DFT results

Crystal; Case; Method; Remark; Result
ferroelectric Pca2_1 ZrO₂(111) film sandwiched between Re(0001) electrodes under short-circuit conditions; 6 cation monolayers, misfit taken up by straining the hcp Re, atomically abrupt interfaces, no domain walls, polarization referred to the cubic fluorite structure; PBEsol with a finer k-mesh on r²SCAN+rVV10 geometries; the same calculation in HSE06 missed its lab check; "electron injection barrier at the electrode from which the polarization points away 1.19 eV; electron Schottky barrier height with polarization pointing toward the interface 1.02 eV; p-type SBH (polarization away from the interface) 2.63 eV; hole Schottky barrier height with polarization pointing toward the interface 2.80 eV"
shorted parallel-plate capacitor made of (0001)-oriented WZ Ga₀.₆₇Sc₀.₃₃N and (111)-oriented, silicon-terminated NiSi₂ electrodes; 8 cation planes, ordered alloy, rarer cation in zigzag chains, NiSi₂ (fluorite structure) strained to fit, abrupt single-domain slab; PBEsol on r²SCAN+rVV10 geometries; the same calculation in HSE06 missed its lab check; "electron injection barrier at the electrode from which the polarization points away 1.51 eV; electron Schottky barrier height with polarization pointing toward the interface 1.43 eV; p-type SBH (polarization away from the interface) 1.53 eV; hole Schottky barrier height with polarization pointing toward the interface 1.61 eV"
ferroelectric Pca2_1 Hf₀.₅Zr₀.₅O₂(111) film sandwiched between Ru(0001) electrodes under short-circuit conditions; 6 cation planes thick, ordered alloy, hcp Ru strained to fit the film, abrupt single-domain model, polarization counted from cubic fluorite, with In in place of all the outermost cations and 1/2 O removed for each outermost cation at its top interface, polarized away from the top interface; r²SCAN+rVV10; the same calculation in HSE06 missed its lab check; "electron injection barrier at the electrode from which the polarization points away 2.67 eV; electron Schottky barrier height with polarization pointing toward the interface 2.01 eV; p-type SBH (polarization away from the interface) 1.87 eV; hole Schottky barrier height with polarization pointing toward the interface 2.53 eV"
shorted BaTiO₃-based FeCAP (P4mm phase, (001) orientation) with Pt(001) electrodes; 17 cation planes thick, ending in BaO, fcc Pt strained to fit the film, abrupt single-domain model, with Ca in place of all the outermost cations at its top interface, polarized away from the top interface, reached by spontaneous reversal from the opposite polarity; RPBE on r²SCAN+rVV10 geometries; the same calculation in HSE06 missed its lab check; "electron injection barrier at the electrode from which the polarization points away 0.81 eV; electron Schottky barrier height with polarization pointing toward the interface 1.00 eV; p-type SBH (polarization away from the interface) 1.10 eV; hole Schottky barrier height with polarization pointing toward the interface 0.92 eV"
a shorted capacitor of tetragonal (P42/nmc) HfO2 (100) between Ru(0001) electrodes; 8 cation planes thick, clamped to the polar phase's lattice, pseudocubic indices, fourfold axis in the plane along the polar phase's long axis, hcp Ru strained to fit the film, abrupt single-domain model; LDA on r²SCAN+rVV10 geometries; "the same calculation in HSE06 missed its lab check; the electrode is strained by up to 6.4%; the film's middle turned polar"; "(φn,top + φn,bottom)/2 1.87 eV; mean Schottky barrier for holes at the two interfaces 2.37 eV"
Re(0001)/w-Zn₀.₆₇Mg₀.₃₃O(0001)/Re(0001) junction in short circuit; t = 8 cation layers, cation-ordered alloy (minority species in zigzag chains), Re (hcp) strained to lattice-match the film, monodomain state; RPBE on r²SCAN+rVV10 geometries; "the same calculation in HSE06 missed its lab check; an interface reacted; a band edge is near the Fermi level in r2SCAN+rVV10, so carriers may spill into the film"; "electron injection barrier at the electrode from which the polarization points away -0.49 eV; electron Schottky barrier height with polarization pointing toward the interface 0.35 eV; p-type SBH (polarization away from the interface) 2.32 eV; hole Schottky barrier height with polarization pointing toward the interface 1.47 eV"
tetragonal PbTiO₃(001) film (space group P4mm) between two short-circuited RuO₂-terminated SrRuO₃(001) electrodes; 17 cation layers, PbO-terminated, cubic perovskite SrRuO₃ electrodes clamped to the film's in-plane lattice, abrupt interfaces, single-domain state, Ca-terminated top interface (all outermost film cations replaced), downward polarization away from the top interface; LDA on r²SCAN+rVV10 geometries; "the same calculation in HSE06 missed its lab check; sensitive to spin; a band edge is near the Fermi level in r2SCAN+rVV10, so carriers may spill into the film"; "electron injection barrier at the electrode from which the polarization points away 1.13 eV; electron Schottky barrier height with polarization pointing toward the interface -0.12 eV; p-type SBH (polarization away from the interface) 0.44 eV; hole Schottky barrier height with polarization pointing toward the interface 1.69 eV"
(001)-oriented polar orthorhombic Hf₀.₅Zr₀.₅O₂ (space group Pca2_1) between short-circuited titanium-terminated TiN(111) electrodes; 8 cation planes thick, ordered alloy, rock-salt TiN strained to fit the film, abrupt single-domain model, polarization counted from cubic fluorite, with 1/2 O removed and 1/2 N added for each outermost cation at its top interface, polarized toward the top interface; PBEsol with a finer k-mesh on r²SCAN+rVV10 geometries; "the same calculation in HSE06 missed its lab check; the film became distorted at an interface"; "electron injection barrier at the electrode from which the polarization points away 0.82 eV; electron Schottky barrier height with polarization pointing toward the interface 0.42 eV; p-type SBH (polarization away from the interface) 3.20 eV; hole Schottky barrier height with polarization pointing toward the interface 3.60 eV"
short-circuited Ir(111)/wurtzite Al₀.₈₆B₀.₁₄N(0001)/Ir(111) capacitor; 8 cation layers thick, ordered alloy with minority cations in zigzag chains, fcc Ir strained to match the film, abrupt interfaces, single domain; r²SCAN+rVV10; the same calculation in HSE06 missed its lab check; "electron injection barrier at the electrode from which the polarization points away 3.57 eV; electron Schottky barrier height with polarization pointing toward the interface 2.87 eV; p-type SBH (polarization away from the interface) 1.49 eV; hole Schottky barrier height with polarization pointing toward the interface 2.19 eV"
a shorted capacitor of polar (Pca21) Hf0.5Zr0.5O2 (111) between Pt(111) electrodes; 6 cation planes thick, ordered alloy, fcc Pt strained to fit the film, abrupt single-domain model, polarization counted from cubic fluorite, with Ta in place of all the outermost cations and 1/2 O added for each outermost cation at its top interface, polarized away from the top interface; r²SCAN+rVV10; "the same calculation in HSE06 missed its lab check; an electrode reconstructed"; "electron injection barrier at the electrode from which the polarization points away 1.76 eV; electron Schottky barrier height with polarization pointing toward the interface 2.35 eV; p-type SBH (polarization away from the interface) 2.79 eV; hole Schottky barrier height with polarization pointing toward the interface 2.20 eV"
tetragonal BaTiO₃(001) film (space group P4mm) between two short-circuited LaO-terminated LaNiO₃(001) electrodes; film: 17 cation layers, termination: TiO₂, electrodes: LaNiO₃ (cubic perovskite) strained to the film, model: abrupt single-domain; PBEsol in Quantum ESPRESSO on r²SCAN+rVV10 geometries; "the same calculation in HSE06 missed its lab check; carriers spilled into the film in r2SCAN+rVV10, so barriers and fields reflect a pinned band edge, not the interface; electrons in the film probably pin an interface's barrier"; "electron injection barrier at the electrode from which the polarization points away 0.48 eV; electron Schottky barrier height with polarization pointing toward the interface -0.38 eV; p-type SBH (polarization away from the interface) 1.32 eV; hole Schottky barrier height with polarization pointing toward the interface 2.19 eV"
short-circuited capacitor of monoclinic P21/c ZrO₂ (001) between Ta-terminated TaN(111) electrodes; 8 cation planes thick, clamped to the polar phase's lattice, twofold axis a along the polar phase's long axis, rock-salt TaN strained to fit the film, abrupt single-domain model; PBEsol with a finer k-mesh on r²SCAN+rVV10 geometries; "the same calculation in HSE06 missed its lab check; a band edge may be pinned at the Fermi level"; "(φn,top + φn,bottom)/2 0.23 eV; mean Schottky barrier for holes at the two interfaces 3.42 eV"
short-circuited Mo(110)/wurtzite Al₀.₆₇Sc₀.₃₃N(0001)/Mo(110) capacitor; 8 cation planes thick, ordered alloy with zigzag chains of the rarer cation, bcc Mo strained to fit the film, abrupt single-domain model, with 1/3 N added for each outermost cation at its top interface, polarized away from the top interface; r²SCAN+rVV10; "the same calculation in HSE06 missed its lab check; an electrode reconstructed"; "electron injection barrier at the electrode from which the polarization points away 1.18 eV; electron Schottky barrier height with polarization pointing toward the interface 1.42 eV; p-type SBH (polarization away from the interface) 2.14 eV; hole Schottky barrier height with polarization pointing toward the interface 1.90 eV"
shorted capacitor of polar (Pca21) Hf0.5Zr0.5O2 (001) on Ti-ended TiN(111) and under Mo(110); 8 cation planes thick, ordered alloy, rock-salt TiN and bcc Mo strained to fit the film, abrupt single-domain model, polarization counted from cubic fluorite, polarized toward the top interface; PBEsol with a finer k-mesh on r²SCAN+rVV10 geometries; the same calculation in HSE06 missed its lab check; "electron injection barrier at the electrode from which the polarization points away 0.83 eV; electron Schottky barrier height with polarization pointing toward the interface 1.40 eV; p-type SBH (polarization away from the interface) 3.22 eV; hole Schottky barrier height with polarization pointing toward the interface 2.64 eV"
a shorted capacitor of polar (Pca21) Hf0.5Zr0.5O2 (001) between Mo(110) electrodes; 8 cation planes thick, ordered alloy, bcc Mo strained to fit the film, single domain, polarization counted from cubic fluorite, with Sn in place of all the outermost cations at its top interface, polarized away from the top interface; PBEsol on r²SCAN+rVV10 geometries; "the same calculation in HSE06 missed its lab check; an interface reacted"; "electron injection barrier at the electrode from which the polarization points away 2.12 eV; electron Schottky barrier height with polarization pointing toward the interface 1.27 eV; p-type SBH (polarization away from the interface) 1.91 eV; hole Schottky barrier height with polarization pointing toward the interface 2.76 eV"
a shorted capacitor of polar (Pca21) Hf0.5Zr0.5O2 (001) between RuAl(110) electrodes; 8 cation planes thick, ordered alloy, CsCl-type RuAl strained to fit the film, abrupt single-domain model, polarization counted from cubic fluorite, with 1 O added for each outermost cation at its top interface, polarized away from the top interface; PBEsol with a finer k-mesh on r²SCAN+rVV10 geometries; "the same calculation in HSE06 missed its lab check; an electrode reconstructed"; "electron injection barrier at the electrode from which the polarization points away 1.44 eV; electron Schottky barrier height with polarization pointing toward the interface 1.50 eV; p-type SBH (polarization away from the interface) 2.61 eV; hole Schottky barrier height with polarization pointing toward the interface 2.55 eV"
a shorted capacitor of polar (Pca21) Hf0.5Zr0.5O2 (001) between Ta-ended TaN(111) electrodes; 8 cation planes thick, ordered alloy, rock-salt TaN strained to fit the film, abrupt single-domain model, polarization counted from cubic fluorite, with 1 O added for each outermost cation at its top interface, polarized toward the top interface; spin-polarized r²SCAN+rVV10 on geometries relaxed without spin; "the same calculation in HSE06 missed its lab check; an electrode reconstructed"; "electron injection barrier at the electrode from which the polarization points away 0.98 eV; electron Schottky barrier height with polarization pointing toward the interface 0.69 eV; p-type SBH (polarization away from the interface) 3.64 eV; hole Schottky barrier height with polarization pointing toward the interface 3.93 eV"
shorted capacitor of wurtzite AlN (0001) on Pt(111) and under Ti-ended TiN(111); 8 cation planes thick, fcc Pt and rock-salt TiN strained to fit the film, abrupt single-domain model, polarized toward the top interface; TASK on r²SCAN+rVV10 geometries; "the same calculation in HSE06 missed its lab check; an electrode reconstructed"; "electron injection barrier at the electrode from which the polarization points away 4.36 eV; electron Schottky barrier height with polarization pointing toward the interface 3.38 eV; p-type SBH (polarization away from the interface) 1.62 eV; hole Schottky barrier height with polarization pointing toward the interface 2.61 eV"
(001)-oriented polar orthorhombic HfO₂ (space group Pca2_1) between short-circuited carbon-terminated TaC(111) electrodes; 8 cation planes thick, rock-salt TaC strained to fit the film, single domain, polarization counted from cubic fluorite; PBEsol on r²SCAN+rVV10 geometries; "the same calculation in HSE06 missed its lab check; an electrode reconstructed; an interface reacted"; "electron Schottky barrier height with polarization pointing toward the interface 3.11 eV; hole Schottky barrier height with polarization pointing toward the interface 1.40 eV"
shorted capacitor of polar (Pca21) ZrO2 (001) on Ti-ended TiN(111) and under Mo(110); 8 cation planes thick, rock-salt TiN and bcc Mo strained to fit the film, abrupt single-domain model, polarization counted from cubic fluorite, polarized toward the top interface; PBEsol on r²SCAN+rVV10 geometries; the same calculation in HSE06 missed its lab check; "electron injection barrier at the electrode from which the polarization points away 0.73 eV; electron Schottky barrier height with polarization pointing toward the interface 1.29 eV; p-type SBH (polarization away from the interface) 3.13 eV; hole Schottky barrier height with polarization pointing toward the interface 2.56 eV"
a shorted capacitor of wurtzite Al0.75Y0.25N (0001) between Co(0001) electrodes; 8 cation planes thick, ordered alloy with zigzag chains of the rarer cation, hcp Co strained to fit the film, abrupt single-domain model; r²SCAN+rVV10; the same calculation in HSE06 missed its lab check; "electron injection barrier at the electrode from which the polarization points away 1.42 eV; electron Schottky barrier height with polarization pointing toward the interface 1.72 eV; p-type SBH (polarization away from the interface) 1.86 eV; hole Schottky barrier height with polarization pointing toward the interface 1.57 eV"
MFM capacitor of tetragonal (P4mm) PbZr₀.₅Ti₀.₅O₃ (001) with its TiN(001) top and bottom electrodes shorted; 17 cation planes thick, ending in (Zr,Ti)O2, ordered alloy, rock-salt TiN strained to fit the film, abrupt single-domain model; PBEsol with a finer k-mesh on r²SCAN+rVV10 geometries; "the same calculation in HSE06 missed its lab check; the electrode is strained by up to 5.5%; carriers spilled into the film in r2SCAN+rVV10, so barriers and fields reflect a pinned band edge, not the interface"; "electron injection barrier at the electrode from which the polarization points away 0.25 eV; electron Schottky barrier height with polarization pointing toward the interface -0.26 eV; p-type SBH (polarization away from the interface) 2.14 eV; hole Schottky barrier height with polarization pointing toward the interface 2.65 eV"
shorted KNbO₃-based FeCAP (P4mm phase, (001) orientation) with V(001) electrodes; 16 cation planes thick, ending in NbO2 below and KO above, bcc V strained to fit the film, abrupt single-domain model, polarized away from the top interface, reached by spontaneous reversal from the opposite polarity; RPBE on r²SCAN+rVV10 geometries; "the same calculation in HSE06 missed its lab check; the electrode is strained by up to 5.8%; sensitive to the k-mesh; carriers spilled into the film in r2SCAN+rVV10, so barriers and fields reflect a pinned band edge, not the interface"; "electron injection barrier at the electrode from which the polarization points away -0.39 eV; electron Schottky barrier height with polarization pointing toward the interface -0.25 eV; p-type SBH (polarization away from the interface) 2.03 eV; hole Schottky barrier height with polarization pointing toward the interface 1.89 eV"
(001)-oriented polar orthorhombic Hf₀.₅Zr₀.₅O₂ (space group Pca2_1) between short-circuited oxygen-terminated IrO₂(100) electrodes; 8 cation planes thick, ordered alloy, rutile IrO2 strained to fit the film, abrupt single-domain model, polarization counted from cubic fluorite, with 1 O removed for each outermost cation at its top interface, polarized away from the top interface; PBEsol on r²SCAN+rVV10 geometries; "the same calculation in HSE06 missed its lab check; an electrode reconstructed"; "electron injection barrier at the electrode from which the polarization points away 2.03 eV; electron Schottky barrier height with polarization pointing toward the interface 1.16 eV; p-type SBH (polarization away from the interface) 1.98 eV; hole Schottky barrier height with polarization pointing toward the interface 2.85 eV"
short-circuited capacitor of wurtzite Al₀.₆₇Sc₀.₃₃N (0001) between a Pt(111) bottom electrode and a W(110) top electrode; 8 cation planes thick, ordered alloy with zigzag chains of the rarer cation, fcc Pt and bcc W strained to fit the film, abrupt single-domain model, polarized toward the top interface; PBEsol with a finer k-mesh on r²SCAN+rVV10 geometries; "the same calculation in HSE06 missed its lab check; an electrode reconstructed"; "electron injection barrier at the electrode from which the polarization points away 1.50 eV; electron Schottky barrier height with polarization pointing toward the interface 1.14 eV; p-type SBH (polarization away from the interface) 1.23 eV; hole Schottky barrier height with polarization pointing toward the interface 1.59 eV"
ferroelectric Pca2_1 HfO₂(001) film sandwiched between W(110) electrodes under short-circuit conditions; 8 cation planes thick, electrodes of bcc tungsten strained to match the film, sharp single-domain model, polarization counted from cubic fluorite, 1/2 O removed and 1/2 N added for every outermost cation at the top interface, polarized toward the top interface; TASK on r²SCAN+rVV10 geometries; the same calculation in HSE06 missed its lab check; "electron injection barrier at the electrode from which the polarization points away 2.17 eV; electron Schottky barrier height with polarization pointing toward the interface 1.78 eV; p-type SBH (polarization away from the interface) 3.66 eV; hole Schottky barrier height with polarization pointing toward the interface 4.04 eV"
shorted parallel-plate capacitor made of (0001)-oriented WZ Ga₀.₆₇Sc₀.₃₃N and (111)-oriented, carbon-terminated TaC electrodes; thickness = 8 cation planes, lower-concentration cation in ordered zigzag chains, misfit strain applied to the rock-salt TaC electrodes, abrupt interfaces and a single domain assumed; LDA on r²SCAN+rVV10 geometries; the same calculation in HSE06 missed its lab check; "electron injection barrier at the electrode from which the polarization points away 1.65 eV; electron Schottky barrier height with polarization pointing toward the interface 1.91 eV; p-type SBH (polarization away from the interface) 1.46 eV; hole Schottky barrier height with polarization pointing toward the interface 1.20 eV"
shorted parallel-plate capacitor made of (0001)-oriented WZ Ga₀.₆₇Sc₀.₃₃N and (111)-oriented, hafnium-terminated HfN electrodes; t = 8 cation layers, cation-ordered alloy (minority species in zigzag chains), HfN (B1) strained to lattice-match the film, monodomain state; LDA on r²SCAN+rVV10 geometries; "the same calculation in HSE06 missed its lab check; an interface reacted; sensitive to the k-mesh"; "electron injection barrier at the electrode from which the polarization points away 1.20 eV; electron Schottky barrier height with polarization pointing toward the interface 0.95 eV; p-type SBH (polarization away from the interface) 1.84 eV; hole Schottky barrier height with polarization pointing toward the interface 2.09 eV"
(0001)-oriented WZ GaN between two shorted SrRuO₃(001) electrodes terminated by RuO₂ planes; 8 cation monolayers thick, cubic perovskite SrRuO₃ strained to fit the film, single domain; LDA on r²SCAN+rVV10 geometries; "the same calculation in HSE06 missed its lab check; an electrode reconstructed; an interface reacted; a band edge may be pinned at the Fermi level; in GaN, electron barriers came out too high and hole barriers too low"; "electron injection barrier at the electrode from which the polarization points away 1.32 eV; electron Schottky barrier height with polarization pointing toward the interface 0.22 eV; p-type SBH (polarization away from the interface) 0.67 eV; hole Schottky barrier height with polarization pointing toward the interface 1.76 eV"
Co(0001)/w-ZnO(0001)/Co(0001) junction in short circuit; 8 cation planes thick, hcp Co strained to fit the film, abrupt single-domain model; HSE06 band edges on the r²SCAN+rVV10 line-up; "this method missed its lab check; an electrode reconstructed; carriers spilled into the film in r2SCAN+rVV10, so barriers and fields reflect a pinned band edge, not the interface"; "electron injection barrier at the electrode from which the polarization points away -0.32 eV; electron Schottky barrier height with polarization pointing toward the interface 0.69 eV; p-type SBH (polarization away from the interface) 2.86 eV; hole Schottky barrier height with polarization pointing toward the interface 1.86 eV"
short-circuited Cu(111)/wurtzite Ga₀.₆₇Sc₀.₃₃N(0001)/Cu(111) capacitor; 8 cation layers thick, ordered alloy with minority cations in zigzag chains, fcc Cu strained to match the film, abrupt interfaces, single domain; PBEsol with a finer k-mesh on r²SCAN+rVV10 geometries; the same calculation in HSE06 missed its lab check; "electron injection barrier at the electrode from which the polarization points away 1.50 eV; electron Schottky barrier height with polarization pointing toward the interface 1.52 eV; p-type SBH (polarization away from the interface) 1.54 eV; hole Schottky barrier height with polarization pointing toward the interface 1.52 eV"
shorted parallel-plate capacitor made of (0001)-oriented WZ Al₀.₈₆B₀.₁₄N and (111)-oriented, nitrogen-terminated VN electrodes; t = 8 cation layers, cation-ordered alloy (minority species in zigzag chains), VN (B1) strained to lattice-match the film, monodomain state; r²SCAN+rVV10; "the same calculation in HSE06 missed its lab check; an electrode reconstructed; an interface reacted; sensitive to spin"; "electron injection barrier at the electrode from which the polarization points away 3.77 eV; electron Schottky barrier height with polarization pointing toward the interface 3.59 eV; p-type SBH (polarization away from the interface) 1.37 eV; hole Schottky barrier height with polarization pointing toward the interface 1.54 eV"